bixbyite indium oxide, indium-site silicon neighboring oxygen-site nitrogen (Si_In–N_O), charge +1, spin 1/2, on the In site with 6 O at a mean 2.19 Å, about C1 symmetry, nucleus: O with 1 Si at 1.68 Å and 2 In at 2.47 to 2.48 Å, 2.74 Å from the atom with the most spin
functional: hybrid DFT (HSE06)
remark: this charge is never the stable one
principal ¹⁷O hyperfine value (smallest in size): -2.08 MHz
principal ¹⁷O hyperfine value (middle in size): -2.47 MHz
principal ¹⁷O hyperfine value (largest in size): -22.5 MHz
core-polarization part of the isotropic ¹⁷O hyperfine coupling: 5.32 MHz

α-quartz SiO2 (space group P3221), Zr on Si's site next to interstitial H, charge 0, spin 1/2, about C1 symmetry, nucleus: O with 1 H at 0.98 Å, 1 Si at 1.67 Å and 1 Zr at 2.19 Å, 2.19 Å from the atom with the most spin
functional: hybrid DFT (HSE06)
remark: this charge is never the stable one
principal ¹⁷O hyperfine value (smallest in size): -79.7 MHz
principal ¹⁷O hyperfine value (middle in size): -81.0 MHz
principal ¹⁷O hyperfine value (largest in size): -86.3 MHz
core-polarization part of the isotropic ¹⁷O hyperfine coupling: -1.15 MHz